Calculated properties

[r2SCAN+rVV10] a 5-atom Pd cluster on Ti(0001), lowest form found, unreacted with the surface (remark: this method missed its lab check; a larger cell may hold a lower, longer shape; the slab's magnetism may be an artefact): E_b/n relative to isolated adatoms (positive = attractive) = 0.26 eV, detachment energy of one atom to an isolated adatom = 0.37 eV, per-atom atomisation energy of the adsorbed cluster into gas-phase atoms, leaving the clean slab = 5.24 eV, reaction energy for dissociation into adsorbed fragments of 3 and 2 atoms = 0.49 eV
[r²SCAN] amorphous Ga-Zn-O with Ga:Zn = 1:2, Ga atom (bonded to 4 O; 3.11 Å from the defect) at an O vacancy holding one H (charge -1; as H on metal; the missing O was bonded to 4 Zn; nearest metals Zn at 1.8 Å, Zn at 1.8 Å, Zn at 2.0 Å, Zn at 2.2 Å and Ga at 3.1 Å) (remark: such values missed their lab check; a learned potential made the glass; it may ionize in a larger cell; metals trap two of the electrons, and in HSE06 such forms are almost never as stable as charge +1): NQCC C_Q for Ga-71 = 10.8 MHz, asymmetry parameter of the nuclear quadrupole interaction = 0.28
[HSE] HfO2 (space group Pca21), substitutional Si on the Hf site adjacent to substitutional Al on the Hf site, ground-state configuration in each charge state (remark: not checked against measurements): minimum principal component of the elastic dipole tensor, charge state -1, Fermi level at the valence band maximum (positive for expansion) = -13.5 eV, middle of the three eigenvalues of the elastic dipole P, charge state q = -1, Fermi level pinned at the VBM, P > 0 for expansion = 5.0 eV, maximum principal elastic dipole, charge -1, E_F − E_VBM = 0 (positive for expansion) = 13.9 eV
[HSE06 on r2SCAN geometries] a-InGaZnO (In:Ga:Zn = 1:3:6), O atom (bonded to 1 Ga and 3 Zn; 3.12 Å from the defect) at an O vacancy (charge 0; the missing O was bonded to 1 In, 1 Ga and 2 Zn; nearest metals Zn at 1.6 Å, Zn at 1.7 Å, In at 2.2 Å, Ga at 2.4 Å and Zn at 2.8 Å) (remark: such values missed their lab check; a learned potential made the glass): nuclear quadrupole coupling constant C_Q of ¹⁷O = -3.35 MHz
[optB86b-vdW] 180°-twisted heterobilayer of MgBr2 atop ZrSe2 sliding from the stacking sequence AbC AcB to AbC BaC, stacking written from the bottom layer up, anion sites capitalized, lattice mismatch fully accommodated by strain (remark: not checked against measurements; sensitive to the choice of valence shells): binding energy between the layers in the AbC AcB stacking = 18.37 meV/Å^2, sliding energy barrier from AbC AcB stacking = 17.07 meV per unit cell, areal energy barrier to sliding, leaving the AbC AcB stacking configuration = 1.375 meV/Å^2, sliding energy barrier from AbC BaC stacking = 7.75 meV per unit cell, ideal interlayer shear strength for sliding from AbC AcB stacking = 288 MPa
[HSE] Ga-vacancy defect near the interface of a pseudomorphically strained Al0.25Ga0.75N epilayer on GaN(0001), 3.5 Å into Al0.25Ga0.75N from interface 2, the N-polarity (000-1) surface of GaN adjoining Al0.25Ga0.75N, 4 N first neighbours (remark: one site in one model; this method missed its lab check): isotropic N-14 hyperfine coupling constant of the atom with the largest spin density, charge state -2 = 35.4 MHz
[GGA-PBEsol] amorphous SiO2 with 4.1 OH/nm², band of the O-H stretch of hydrogen-bonded OH bonded to Si (the lower in wavenumber of 2 such; one mode per cell) at the reacting site before the step O-H* + O-Si(nPr)Cl2* → (O)2Si(nPr)Cl* + HCl (earlier: Si(nPr)Cl3 binds at O-H and loses Cl as HCl), 1.5 nm² surface cell (remark: not checked against measurements; one small patch, and a learned potential made the glass): IR intensity per cell from the dynamic dipole normal to the surface = 0.2 km/mol
[rev-vdW-DF2] reaction Ru(CH2CHCHCH2)(PhEt)(g) + 4 CH3CH(CH3)OH(g) → Ru(s) + 4 CH3C(CH3)O(g) + 6 C2H4(g), PhEt: ethylbenzene (remark: this method missed its lab check, putting depositions too far uphill): ΔE_elec of reaction = 3.98 eV, ΔG at 200 °C with each gas at 1 bar = -0.96 eV, ΔG at 300 °C with each gas at 1 bar = -1.87 eV, ΔG at 400 °C with each gas at 1 bar = -2.77 eV